Calculated properties

Q: What does DFT (r2SCAN) give for Ag2HfSSe2 in C2/m?
A: The median ħω of optical transitions is 4.303 eV.

Q: What does DFT (r2SCAN) give for PdTe5 in C2/m (remark: doubtful: it relaxed to a cell whose proportions differ from the given one's by over 8%)?
A: The V/N is 30 Å^3/atom.

Q: What does MS1 give for HfPdAu6 in C2 (remark: doubtful: it includes the strain energy of another functional's geometry)?
A: The total energy minus that of the C2/m configuration in which 50% of pairs are unlike is 6.799 meV per atom.

Q: What does SevenNet-0 (machine-learned potential) give for La3LuSc2O9 in P3m1 ((0001) biaxial strain, ε = -2%)?
A: The V/N is 14 Å^3/atom.

Q: What does SevenNet-l3i5 (machine-learned potential) give for IrAgCoCu in P3m1 (remark: without LO-TO splitting)?
A: The top zone-centre optical mode is 285 cm^-1.

Task: estimate the GW (G0W0 from r2SCAN) result for C28H12F4N4O2S2 in P-1.
Answer: computed energy band gap 1.4 eV

Task: estimate the hybrid DFT (HSE06) result for PtAg3 in I4/mmm.
Answer: elastic tensor component C13 110.5 GPa, elastic tensor component C33 146.7 GPa, elastic tensor component C44 60.14 GPa, VRH Poisson's ratio 0.358, polycrystalline longitudinal sound velocity 3.684 km/s and polycrystalline shear wave velocity 1.733 km/s

Q: What does PET-OMAD-S (machine-learned potential) give for Zr2CoNi in Amm2 (-1% axial strain in the [001] direction)?
A: The V/N is 16 Å^3/atom.